Calculated properties

Formula & Space group & Case & Method & Remark & Result \\
\hline
pristine InP (110) facet & - & O atom (in O3Ru; bonded to Ru, and to P of the surface) of reacted RuO4 (split into O3Ru (on In and P) and O (on In and P)), adsorbate coverage of 0.68 per nm² & r2SCAN ΔSCF on r2SCAN+rVV10 geometries & not checked against measurements; other products may be lower & core-level O 1s binding-energy shift (relative to O bonded to Ru in gaseous RuO4) -3.21 eV; initial-state part of the O 1s shift (relative to O bonded to Ru in gaseous RuO4) -1.78 eV; final-state (screening) part of the O 1s shift (relative to O bonded to Ru in gaseous RuO4) -1.43 eV \\
Ge & - & (C_Ge + N_Ge) complex, global-minimum configuration found for each charge state & r2SCAN & - & lowest principal value of the elastic dipole (positive if it expands the crystal) (charge -2, Fermi level at the valence band top) -16.7 eV; middle principal value of the elastic dipole (positive if it expands the crystal) (charge -2, Fermi level at the valence band top) -5.2 eV; highest principal value of the elastic dipole (positive if it expands the crystal) (charge -2, Fermi level at the valence band top) 4.3 eV \\
cubic BAs & #216 & Te_As center & HSE06 + a hydrogenic model with r2SCAN's band mass & this method missed its lab check & transition level above valence band (+1/0) 1.78 eV; transition level below conduction band (+1/0) 0.05 eV \\
Sb2Te3 & - & recoiling Te atom, tetradymite structure, bonded to 3 Sb, 140-atom cell at 0 K, at r2SCAN+rVV10's lattice, kicked about 3° off the line of one of its bonds, towards that neighbour, 3° from pointing at a bonded neighbour, 53° from the c axis, on a line that passes 0.2 Å from the Sb atom 3.0 Å ahead, one trajectory after a recoil of 35.7 eV & r2SCAN molecular dynamics & - & distance of the struck atom from its site (at 77.41 fs) 1.48 Å; distance of the struck atom from its site (at 116.74 fs) 1.29 Å; distance of the struck atom from its site (at 174.71 fs) 0.84 Å; distance of the struck atom from its site (at 260.64 fs) 0.18 Å; distance of the struck atom from its site (at 394.69 fs) 0.55 Å; distance of the struck atom from its site (at 589.69 fs) 1.15 Å \\
dissociation of adsorbed PF2 into PF* and F* on Al-terminated NiAl(100) & - & - & optB88-vdW//rev-vdW-DF2 & the same calculation in rev-vdW-DF2 missed its lab check; an adsorbate has partly split; further bonds break past the saddle & activation barrier from the adsorbed reactant 0.03 eV \\
the aqueous cleavage of the Si-N bond of Si(OH)3-NHSi(CH3)3 (a cluster model of SiCN) by water (helped by H3PO4) & - & 3 further explicit waters, etchant at 1 mol/L, associative path & r2SCAN-D4/SMD//B3LYP-D4 & this method missed its lab check; the change with temperature is unreliable; ωB97M-V's Si-N barriers are far below those from measured etch rates & log10 of the Eyring rate per bond in s⁻¹ (80 °C, 1 mol/L of etchant) 7.5; log10 of the Eyring rate per bond in s⁻¹ (160 °C, 1 mol/L of etchant) 6.6 \\
a-GaZnO (Ga:Zn = 1:5) & - & Zn atom (bonded to 5 O; to 4 O without the defect; 3.67 Å from the defect) at interstitial H (charge -1; as H on metal; nearest metals Zn at 1.6 Å, Zn at 1.7 Å, Zn at 2.7 Å, Zn at 2.9 Å and Zn at 3.0 Å) & HSE06 on r2SCAN geometries & such values missed their lab check; a learned potential made the glass; usually not the lowest form at this charge; includes a lasting rearrangement of the glass; the sign means little, as η is near 1 & quadrupole coupling C_Q of ⁶⁷Zn 15.9 MHz \\
wurtzite AlN with Mg on 8.33% of the cation sites and Zr on 8.33% of the cation sites & - & (0001) film at -3% biaxial strain, one quasi-random Al40Mg4Zr4N48 cell, uniform polarization reversal through the layered hexagonal structure & r2SCAN & the same calculation in r2SCAN+rVV10 missed its lab check; real films switch at far lower fields & intrinsic coercive field from the path's steepest slope (forward) 44.1 MV/cm; intrinsic coercive field from the path's steepest slope (backward) 43.5 MV/cm \\
elementary step SiH2I2* → SiHI2* + H* on the Si termination of tetragonal WSi2(112) at 8.0 nm⁻² Cl precoverage & - & surface cell area 1.24 nm² & RPBE//rev-vdW-DF2 & the surface itself rearranges; the layer rearranges into a lower form than its reference; the layer has a lower arrangement that the search missed; counts from the reactant's rearranged layer; the top may be too high, as its layer is in a higher form than the reactant's; may include a further rebuilding of the surface; no saddle was found on the path & energy of the proposed path's top above the separately adsorbed products 0.26 eV \\
(110) facet of RuAl, Al/Ru-terminated, with adsorbed CH3CH(CH2)CH3 & - & surface cell area 1.01 nm² & optB88-vdW//rev-vdW-DF2 & not checked against measurements; a forced packing, past saturation & mean formation energy per adsorbate (5.9 per nm², against CH4(g) and H2(g)) 2.81 eV; mean formation energy per adsorbate (6.9 per nm², against CH4(g) and H2(g)) 3.70 eV; mean formation energy per adsorbate (7.9 per nm², against CH4(g) and H2(g)) 4.85 eV \\
PtSSe over PtSe2 (Se, Pt and S planes from the bottom up) under AbC AbC-to-AbC BcA sliding & - & site letters run upward, cations lowercase and anions uppercase, layers constrained to equal in-plane lattice constants & HSE06-D3(BJ) on r2SCAN+rVV10 geometries & not checked against measurements & change in the electrostatic potential step (vacuum above minus below) -7.5 mV; switchable 2D polarization (half the magnitude of the change in the vertical dipole per area) 0.033 pC/m \\
gaseous HfCl3(acac) & - & name: (acetylacetonato)trichlorohafnium & binary-encounter-Bethe (BEB) theory on G0W0 levels//ωB97X-D3(BJ) & not checked against measurements & electron-impact ionization rate coefficient (Maxwellian electrons, kT = 2 eV) 5.8e-16 m³/s; electron-impact ionization rate coefficient (Maxwellian electrons, kT = 3 eV) 5.3e-15 m³/s; electron-impact ionization rate coefficient (Maxwellian electrons, kT = 5 eV) 3.7e-14 m³/s; electron-impact ionization rate coefficient (Maxwellian electrons, kT = 10 eV) 2e-13 m³/s \\
alpha-Al2O3 & - & (N_O + Si_Al) complex, charge -2, atom: Al with 5 O at 1.77 to 2.13 Å and 1 N at 1.91 Å, 1.9 Å from the defect & r2SCAN & - & Bader charge of Al (ground state) 2.50 e; change in the Bader charge of Al (from the perfect crystal) -0.01 e \\
Si(111):H with one H on every top-layer Si atom, after uptake of 3.5 HCl per nm² & - & reaction HCl(g) → HCl(surface, split or whole), 1.15 nm² surface cell & HSE06//r2SCAN+rVV10 & r2SCAN+rVV10 missed its lab check on metals; a rebuilt layer, which a real surface needn't reach & mean reaction energy (from 2.6 per nm² up to this coverage) -0.64 eV \\
reaction Ti(CH3CH(CH3)O)4(g) → Ti(s) + 4 C2H2(g) + 4 CO(g) + 10 H2(g) & - & - & ωB97M-V with measured sublimation enthalpies & this method missed its lab check & reaction enthalpy at 298 K 20.74 eV \\
fluorine-terminated rutile SnO2(110), terminal F 4.7 nm⁻², bridging F 4.7 nm⁻² & - & etch step *SnF2 + HCl(g) → *SnF2-Cl + H (on 1 O) (HCl splitting its H-Cl bond), Sn site with starting neighbours O 2.02, O 2.02, O 2.03, O 2.03, F 2.08, F 2.08 Å, cell area 1.29 nm² & r2SCAN+rVV10 & sensitive to the slab's thickness & highest occupied level of the slab (before the step, relative to vacuum) -9.97 eV; lowest unoccupied level of the slab (before the step, relative to vacuum) -7.81 eV; change in the cell's outward dipole (at the transition state, from the surface before the step) 0.01 e Å \\
Cu(acac)2 adsorbed on Al/Cu-terminated θ-CuAl2(101) & - & acac: acetylacetonate & detailed balance with unit sticking on rev-vdW-DF2 & this method missed its lab check on binding energies; some starts fell apart, so it may be short-lived & log10 of the desorption rate constant in s⁻¹ (200 °C) -28.4; log10 of the desorption rate constant in s⁻¹ (300 °C) -20.2; log10 of the desorption rate constant in s⁻¹ (400 °C) -14.4 \\
gaseous InMe2(O2CH) & - & name: (formato)dimethylindium & binary-encounter-Bethe (BEB) theory on G0W0 levels//ωB97X-D3(BJ) & not checked against measurements & total electron-impact ionization cross section at 10 eV 0.000996 Å²; total electron-impact ionization cross section at 12 eV 0.473 Å²; total electron-impact ionization cross section at 15 eV 1.81 Å²; total electron-impact ionization cross section at 20 eV 5.09 Å²; total electron-impact ionization cross section at 30 eV 10.0 Å²; total electron-impact ionization cross section at 50 eV 14.5 Å² \\
amorphous In-Ga-Zn oxide (In:Ga:Zn = 2:1:2) & - & In atom (bonded to 5 O; to 4 O without the defect; 2.49 Å from the defect) at an O vacancy (charge +2; the missing O was bonded to 2 In and 1 Ga; nearest metals Ga at 2.0 Å, In at 2.2 Å, In at 2.5 Å, Ga at 3.3 Å and Zn at 3.6 Å) & r2SCAN & not checked against measurements; a learned potential made the glass; includes a lasting rearrangement of the glass; without the cell's charged background, about 0.2 eV higher per unit of positive charge; with the core hole its sign may differ & initial-state In 1s binding-energy shift (relative to its element's mean in the defect-free film) 0.42 eV; initial-state In 1s binding-energy shift (relative to the same atom without the defect) 0.11 eV \\
gas-phase ligand exchange between Mo(N(CH3)2)4 and Al(CH3)3 yielding Mo(N(CH3)2)3(CH3) and Al(N(CH3)2)(CH3)2 & - & - & ωB97X-D3(BJ) & - & Mo-N distance (reacting bond in the first reactant) 1.93 Å; Mo-N Mayer bond order (reacting bond in the first reactant) 0.96; Hirshfeld charge on the Mo in the first reactant 0.64 e; Al-C distance (reacting bond in the second reactant) 1.96 Å; Al-C Mayer bond order (reacting bond in the second reactant) 1.05; Hirshfeld charge on the Al in the second reactant 0.59 e \\
Re_4 cluster on the clean TiC(100) surface & - & minimum-energy piled-up or vertical arrangement & r2SCAN+rVV10 & - & shortest Re-Re distance within the cluster 2.29 Å; shortest distance to a surface C atom 1.95 Å; net Bader charge on the cluster 0.91 e; net Hirshfeld spin moment on the cluster 0.7 μB; adhesion energy against the free cluster frozen in this shape (positive if bound) 11.42 eV \\
isolated Mg adatom at the A-type step (square microfacet) of Ru(0001) & - & - & PBEsol & - & distance to the nearest Ru atom (at the step's foot) 2.74 Å; Bader charge (at the step's foot) 1.31 e; magnitude of its Hirshfeld spin moment (at the step's foot) 0.00 μB \\
orthorhombic Ni1 Si1 & #62 & vanadium substitutional on Si & PBEsol on r2SCAN geometries & - & magnetic moment of V 1.18 μB \\
surface-fluorinated monoclinic HfO2(-111) (F coverage: 18.3 atoms/nm²) & - & ligand transfer F* + TiCl4 → Cl* + TiFCl3, which hands Cl to a top Hf atom (originally bonded to 5 F and 3 O; already with 2 Cl in place of as many F; already 2.8 Å from its original site), 1.31 nm² surface cell & ωB97M-V//r2SCAN+rVV10 & not checked against measurements; includes a rearrangement after desorption; the starting surface has a lower form; the surface is metastable, as it has a lower form & desorption energy of the gaseous product -0.16 eV \\
Ga1 N1 & - & (Al_Ga + Li_Ga) complex, charge 0, spin 1, about C1 symmetry, nucleus: Ga with 4 N at 1.92 to 1.94 Å, 1.94 Å from the atom with the most spin & HSE06 & - & quadrupole coupling eQVzz/h of ⁶⁹Ga 13.1 MHz; field-gradient asymmetry η 0.56; net spin on the atom (in its Voronoi cell) -0.005 electrons; net s spin on the atom (in its PAW sphere) -0.006 electrons; net p spin on the atom (in its PAW sphere) -0.010 electrons; net d spin on the atom (in its PAW sphere) 0.010 electrons \\
HfSiO4 & I41/amd & La on Hf's site next to interstitial H, charge -1, spin 1/2, about C1 symmetry, nucleus: O with 1 Si at 1.61 Å, 1 Hf at 2.11 Å and 1 La at 2.34 Å, 2.0 Å from the atom with the most spin & r2SCAN on HSE06 geometries & this charge is never the stable one & quadrupole coupling eQVzz/h of ¹⁷O -3.01 MHz; net spin on the atom (in its Voronoi cell) 0.070 electrons \\
one Br atom on free-standing graphene with an O-substituted divacancy (4 rim atoms replaced) & - & - & r2SCAN+rVV10 & r2SCAN+rVV10 missed the one such barrier measured; bonds of the sheet break open & energy relative to the free atom (at the transition state for passing through) 1.94 eV; energy relative to ½ Br2 (at the transition state for passing through) 3.09 eV; energy relative to an adatom on the pristine sheet (at the transition state for passing through) 2.68 eV \\
system of one Ar atom and a single unsupported 1H-WSe2 sheet without defects & - & - & HSE06-D3(BJ) on r2SCAN+rVV10 geometries & r2SCAN+rVV10 missed its lab check on the few such cases measured; bonds of the sheet break open; new bonds form within the sheet & energy relative to the free gas (in its well within the opening) 9.82 eV \\
the reaction SiClN(CH3)2* → N(CH3)2* + SiCl* on Sc/Si-terminated ScSi(010) (axes c < a < b) & - & - & harmonic transition-state theory on optB88-vdW//rev-vdW-DF2 & the same calculation in rev-vdW-DF2 missed its lab check on barriers; further bonds break past the saddle & log10 of the forward rate constant in s⁻¹ (200 °C) 6.9; log10 of the forward rate constant in s⁻¹ (300 °C) 8.0; log10 of the forward rate constant in s⁻¹ (400 °C) 8.7 \\
NbN(100) from a bare start, with 5.2 N per nm² substituted, each by 3 Cl & - & 0.78 nm² surface cell & RPBE//r2SCAN+rVV10 & a rebuilt layer, which a real surface needn't reach; the slab may be too thin & work function 5.27 eV; change in work function from the unmodified surface 2.27 eV \\
near-interface hydrogen interstitial in HfO2/SiO2/strained Si0.75Ge0.25(001) (lattice-matched in plane to Si) & - & 1.3 Å inside the amorphous SiO2 layer from interface 1, the top (001) Si0.75Ge0.25 face, coordinated by 1 Si when q = +1 and by 1 Si when q = -1 & r2SCAN & one site in one model; its rebonding leaves an atom further out short of a bond; not converged with the cell's size; the same calculation in HSE06 missed its lab check & effective correlation energy U (charge 0) -0.34 eV \\
Sn-substituted InSb (F-43m, 1.56% Sn occupancy on the In site, 2.3×10²⁰ cm⁻³) & - & neutral dopants in a periodic supercell, lattice constants fixed at the undoped r2SCAN+rVV10 values, without SOC & r2SCAN & the same calculation in HSE06 missed its lab check; the sampled k-points may miss some valleys & Fermi level above the valence band edge 0.924 eV; rise of the absorption edge 0.864 eV; optical effective mass of the electrons 0.159 m_e; unscreened plasma energy 1.40 eV \\